Calculated properties

TASK run on LaY3Hf2Ta2N10 (space group P1) finished: excess of the minimum direct energy gap over Eg (DFT, TASK functional) = 0.27 eV
r2SCAN+U run on cubic Ba₂CaCrO₆ (space group Fm3̄m, no. 225) finished: average volume per atom = 13.8 Å^3/atom
r2SCAN+rVV10 run on tetragonal Ge₃Ni₁₂Se₂ (space group I4̄m2, no. 119) finished: average volume per atom = 12.2 Å^3/atom
r²SCAN run on tetragonal GaGe₂Ir₂ (112) (space group P4̄c2, no. 116) finished: surface energy σ = 0.93 J m⁻²
r²SCAN run on rhombohedral As₂Cu₄Li (space group R3̄m, no. 166) finished: K0 = 64 GPa
r²SCAN run on Mo4SiB2 (space group Cmmm) finished: ΔHf = -0.34 eV per atom
r²SCAN run on hexagonal SRO (SrRuO₃) (space group P6̄m2, no. 187) finished: crystal density = 5.93 g/cc, atomization energy per atom = 5.26 eV per atom [measured: SrRuO3 (orthorhombic, Pnma): density = 6.484 g/cm³]
r2SCAN+rVV10 run on hexagonal aluminum monotelluride (AlTe) (space group P6₃/mmc, no. 194) finished: ΔHf = -0.44 eV per atom
r²SCAN run on Pd4AuHg3 (space group P4/mmm) finished: shear modulus G = 38 GPa, modulus of elasticity in tension = 104 GPa
r²SCAN run on Ti4Ni15Si (space group P4/m) finished: K0 = 219 GPa
r²SCAN run on hexagonal ordered Ge₀.₁₂₅Si₀.₈₇₅ (space group P6₃mc, no. 186) finished: shear modulus G = 67 GPa, modulus of elasticity in tension = 162 GPa
HSE run on monoclinic O₄PtZn₂ (space group Cm, no. 8) finished: calculated smallest direct band-gap energy Eg,dir = 2.95 eV, calculated fundamental gap including spin–orbit effects = 2.88 eV